DFT results

MgPd6In5 (Cmmm) was studied in DFT-r2SCAN, where its density of electronic states at εF equals 0.31 per eV per atom.
cubic hafnium iron antimonide HfFeSb (F-43m, #216) was studied in DFT-r2SCAN, where its density of electronic states at εF equals 0.39 per eV per atom.
monoclinic palladium iridium selenide Pd2IrSe6 (C2/m, #12) was studied in r2SCAN+rVV10, where its density of electronic states at εF equals 0.24 per eV per atom.
Within DFT-r2SCAN, monoclinic gold zinc antimonide Au8Zn2Sb (C2/m, #12) is found to have a density of electronic states at εF of 0.27 per eV per atom.
Ti4RhC2S (P-6m2) was studied in DFT-r2SCAN, where its density of electronic states at εF equals 0.27 per eV per atom.
Within DFT-r2SCAN, tetragonal copper niobium oxide Cu3NbO4 (I-42m, #121) is found to have a density of electronic states at εF of 0.039 per eV per atom.
Within DFT-r2SCAN, tetragonal SrMg2AuGa intermetallic (I4mm, #107) is found to have a density of electronic states at εF of 0.62 per eV per atom.
Within r2SCAN+rVV10, monoclinic thallium manganese plutonium selenide Tl3Mn2PuSe6 (C2/m, #12) is found to have a density of electronic states at εF of 0.33 per eV per atom.
Within r2SCAN+rVV10, Y4PtPTe2 (P2/m) is found to have a density of electronic states at εF of 0.56 per eV per atom.
monoclinic nickel zirconium telluride Ni2ZrTe3 (P2_1/m, #11) was studied in r2SCAN+rVV10, where its density of electronic states at εF equals 0.69 per eV per atom.
tetragonal ScTaPd14 intermetallic (P4/mmm, #123) was studied in DFT-r2SCAN, where its density of electronic states at εF equals 0.88 per eV per atom.
Within DFT-r2SCAN, orthorhombic copper gold silicide Cu6Au5Si (Immm, #71) is found to have a density of electronic states at εF of 0.26 per eV per atom.
Within DFT-r2SCAN, tetragonal strontium gold zinc germanide SrAuZn2Ge (I4mm, #107) is found to have a density of electronic states at εF of 0.29 per eV per atom.
ScNbRu2 (Fm-3m) was studied in DFT-r2SCAN, where its density of electronic states at εF equals 0.13 per eV per atom.
orthorhombic Y2Cu3Al5 intermetallic (Ibam, #72) was studied in DFT-r2SCAN, where its density of electronic states at εF equals 0.32 per eV per atom.
Within DFT-r2SCAN, cubic ScRuPdAl intermetallic (F-43m, #216) is found to have a density of electronic states at εF of 0.18 per eV per atom.